First-principles data

compound	space group	method	result	measured
OsCoBaO₆	P312	r2SCAN+U shifted to the HSE06 gap	refractive index for 589 nm light polarised normal to the c axis 2.91; refractive index n_c at 589 nm 2.65	-
Cs₂GeS₄	C2/m	r2SCAN+rVV10 shifted to the HSE06 gap	b-axis refractive index at 589 nm 1.98; n(589 nm) at 14° from c 2.04; real part of the refractive index at 589 nm with the electric field 18° off the a axis 2.23	-
BaInOsO6	P312	r2SCAN shifted to the HSE06 gap	refractive index for 589 nm light polarised normal to the c axis 2.03; refractive index n_c at 589 nm 2.43	-
Fe₃O₄F₂	C2/m	r2SCAN+U shifted to the HSE06 gap	RI (589 nm, ⊥ bc plane) 2.25; refractive index n_c at 589 nm 2.56; b-axis refractive index at 589 nm 2.93	-
NiP₂O₇	R3̄	r2SCAN+U shifted to the HSE06 gap	refractive index for 589 nm light polarised normal to the c axis 2.54; refractive index n_c at 589 nm 2.42	-
MgCo(OH)2Cl2	P3m1	r2SCAN+U+rVV10 shifted to the HSE06 gap	refractive index for 589 nm light polarised normal to the c axis 1.79; refractive index n_c at 589 nm 1.80	-
CeCsSiSe₄	P2₁2₁2₁	r2SCAN+rVV10 shifted to the HSE06 gap	n_a(589 nm) 2.22; b-axis refractive index at 589 nm 2.19; refractive index n_c at 589 nm 2.13	-
1T-zirconium disulfide	P3̄m1	r2SCAN+rVV10 shifted to the HSE06 gap	refractive index for 589 nm light polarised normal to the c axis 3.47; refractive index n_c at 589 nm 2.93	refractive index 3.14 (in the basal plane), refractive index 1.74 (along c)